Simulation summary

According to DFT (PBEsol), EuBi₃ intermetallic in P4/mmm, tetragonal (+1.5% (001) biaxial strain) has a density of 10.78 g/cm³ and a strain normal to the (001) plane of -2.296 %.

At the DFT (PBE) level, ordered Si₀.₅Ge₀.₅O₂ in P2₁, monoclinic shows a shortest distance from Si to its first shell of neighbours of 1.615 Å and a longest distance from Si to its first shell of neighbours of 1.639 Å.

At the DFT (PBEsol) level, Lu6ZnGeC2 in P4/mmm (on the lattice of Lu6ZnSnC2) shows a density of states within about 0.2 eV of the Fermi level of 0.406 states/eV per atom.

At the GLLB-SC level, WMoTe4 in P-3m1 (-0.8% biaxial strain in the (0001) plane) shows a hole mass (harmonic mean over directions) of 0.564 m_e.